Computed values

orthorhombic K5RbS3 in Imm2, #44 / r2SCAN meta-GGA / ΔE$_f$ -1.25 eV atom⁻¹
Co3V3S8 in R-3m / r2SCAN meta-GGA / largest atom-resolved magnetic moment 2.19 μ_B / μ_0M_s 0.00 T / energy of the lowest non-ferromagnetic order relative to the ferromagnetic state -78 meV per magnetic atom
Co2Mn2O5(OH)3 in Pm / r2SCAN meta-GGA / ρ 5.15 g/cm3 / signed distance to the hull of all other phases (positive above) 38 meV/atom / crystal binding energy relative to isolated atoms 4.53 eV atom⁻¹
Rb$_3$Co$_4$O$_8$ in C2, No. 5 / r2SCAN+U / ρ 3.96 g/cm3 / signed distance to the hull of all other phases (positive above) 62 meV/atom
B2O3 in Cc / HSE06 hybrid DFT / calculated smallest direct gap 7.97 eV / ρ 1.89 g/cm3 [observed: B2O3 (amorphous, vitreous): density 1.844 g/cm³ (298 K)]
rock salt NbC(100) surface in Fm$\bar{3}$m, No. 225 / r2SCAN meta-GGA / r2SCAN molecular adsorption energy of H$_2$ -0.10 eV
CaNi$_2$SiAs in P4/nmm, No. 129 / r2SCAN+rVV10 / magnetic moment per atom 0.00 μB/atom
NbBe$_3$ in R$\bar{3}$m, No. 166 / r2SCAN meta-GGA / ρ 4.74 g/cm3 / signed distance to the hull of all other phases (positive above) -39 meV/atom / crystal binding energy relative to isolated atoms 4.72 eV atom⁻¹ / DOS(E$_F$) 0.29 per eV per atom [observed: density 4.726 g/cm³ (X-ray density)]
arsenolite (As2O3) in Fd-3m / r2SCAN+rVV10 / ΔE$_f$ -1.29 eV atom⁻¹ [observed: formation enthalpy -656.8 kJ/mol (arsenolite, 298 K)]
FeAg$_7$O$_2$ in R$\bar{3}$m, No. 166 / r2SCAN meta-GGA / magnetic moment per atom 0.00 μB/atom
Ba2InBSe5 in Pmc21 / GGA-PBE / ΔE$_f$ -1.14 eV atom⁻¹
MgBeSi in Pnma, no spin / r2SCAN meta-GGA / shear modulus 48 GPa / E-modulus 120 GPa